First-principles data

Calculations on Ag1 Au1 K4 P2 in Cm with optB88-vdW (remark: doubtful: it includes the strain energy of another functional's geometry) yield a relative energy taking the C2/m atomic ordering with 100% unlike-species pairs as zero of 0.371 meV per atom.